WMoSi4C6 (P3m1), substitutional Bi on the Si site (site 1 of 4), 1-in-16 replacement
functional: BEEF-vdW
remark: doubtful: it includes the strain energy of another functional's geometry
substitution energy: 4.76 eV

HP2-SiS2, substitutional Te on the Si site (site 2 of 3), 1-in-12 replacement
functional: PET-OMat-S (machine-learned potential)
substitution energy: 2.78 eV

D022 TaPd3 (I4/mmm), substitutional Pt on the Pd site (site 2 of 2), 1-in-27 replacement
functional: HSE06
substitution energy: -0.51 eV

Ti2Pt3Ni3 (Pmmm), substitutional Hf on the Ti site, 1-in-8 replacement
functional: LDA
remark: doubtful: it includes the strain energy of another functional's geometry
substitution energy: -0.41 eV

TiTaRu6 (P4/mmm), Pd substituting for Ru (next to 8 Ru and 4 Ti), 1 in 24
functional: TM
remark: doubtful: it includes the strain energy of another functional's geometry
substitution energy: -0.12 eV

kesterite-type Cu2ZnSnSe4, substitutional Bi on the Sn site, 1-in-4 replacement
functional: vdW-DF-cx
remark: doubtful: it includes the strain energy of another functional's geometry
substitution energy: 0.86 eV

post-perovskite MgSiO3, substitutional In on the Si site, 1-in-12 replacement
functional: r2SCAN
substitution energy: 6.62 eV

Ti2Ni (Fd-3m), Ge substituting for Ni, 1 in 8
functional: r2SCAN
substitution energy: -0.58 eV

gurimite (Ba3V2O8), substitutional Y on the vanadium site, 1-in-4 replacement
functional: PBEsol
substitution energy: 3.86 eV

Sc3Te4 (P-1), substitutional Se on the Te site (4-fold site), 1-in-20 replacement
functional: HSE06
remark: doubtful: it includes the strain energy of another functional's geometry
substitution energy: -0.73 eV

wolframite InTaO4 (P2/c), substitutional Hg on the In site, 1-in-8 replacement
functional: PBEsol
substitution energy: 4.86 eV

β-PbO2 (P42/mnm), Sc substituting for Pb, 1 in 8
functional: r2SCAN
substitution energy: -5.19 eV

MgZn6Se5Te2 (R3m), substitutional Sb on the Zn site (site 2 of 6), 1-in-18 replacement
functional: r2SCAN
substitution energy: 2.73 eV

Nb4SnC2P (P-6m2), substitutional Bi on the Sn site, 1-in-4 replacement
functional: r2SCAN
substitution energy: 0.84 eV

CdHg5SeTe5 (P1), substitutional I on the Te site (site 1 of 5), 1-in-10 replacement
functional: HSE06
remark: doubtful: it includes the strain energy of another functional's geometry
substitution energy: 0.13 eV

TiTaIr2Co4 (P4mm), substitutional Ru on the Ir site, 1-in-8 replacement
functional: MACE-MPA-0 (machine-learned potential)
substitution energy: 0.63 eV

SrMg2In9 (P4/mmm), Li substituting for Mg, 1 in 8
functional: PET-OMat-S (machine-learned potential)
substitution energy: -0.33 eV

Cs3RhF6 (R-3), substitutional K on the Cs site (site 1 of 2), 1-in-9 replacement
functional: SOGGA11
remark: doubtful
substitution energy: -0.20 eV

Cu3NbSe3Te (R3m), substitutional S on the Te site, 1-in-4 replacement
functional: r2SCAN
substitution energy: -0.69 eV

In5AlSb6 (P3m1), substitutional As on the Sb site (site 4 of 6), 1-in-18 replacement
functional: r2SCAN
substitution energy: -0.09 eV

Mg5Rh6Cu (C2/m), substitutional Pd on the Rh site (next to 2 Cu, 6 Mg and 6 Rh), 1-in-12 replacement
functional: SevenNet-0 (machine-learned potential)
substitution energy: -0.73 eV

Zn3S2Se (P3m1), Bi substituting for Se, 1 in 4
functional: r2SCAN+rVV10
remark: doubtful: it includes the strain energy of another functional's geometry
substitution energy: 3.24 eV

NaBa3Ru2O9 (P-3m1), substitutional Sr on the Ba site (site 1 of 2), 1-in-6 replacement
functional: r2SCAN
substitution energy: 0.15 eV

MnCo2 (Fd-3m), substitutional Cr on the Mn site, 1-in-8 replacement
functional: HSE06
substitution energy: 0.87 eV

chalcopyrite MgSiAs2, substitutional Ga on the Mg site, 1-in-16 replacement
functional: MACE-MPA-0+D3(BJ) (machine-learned potential)
substitution energy: 0.48 eV

1T-SnSe2 (P-3m1), substitutional Ca on the Sn site, 1-in-9 replacement
functional: MACE-MPA-0+D3(BJ) (machine-learned potential)
substitution energy: -1.55 eV

SiO2 (P6_322), substitutional Cr on the Si site, 1-in-12 replacement
functional: r2SCAN
substitution energy: 3.81 eV

Sc3Hf2Sb3 (P6_3/mcm), substitutional Bi on the Sb site, 1-in-12 replacement
functional: PET-OMat-S (machine-learned potential)
substitution energy: 0.95 eV

Zr5Ge3 (P6_3/mcm), substitutional Sn on the Ge site, 1-in-12 replacement
functional: PBEsol
substitution energy: 0.85 eV

La2IrGe3 (Fmmm), substitutional Fe on the Ir site, 1-in-4 replacement
functional: SevenNet-0 (machine-learned potential)
substitution energy: 1.36 eV

211 MAX phase Nb2AlC, substitutional Sr on the Nb site, 1-in-16 replacement
functional: r2SCAN
substitution energy: 3.93 eV

TiMoAuAl (Pmmm), substitutional Hf on the Ti site, 1-in-8 replacement
functional: PET-OMat-S (machine-learned potential)
substitution energy: 0.23 eV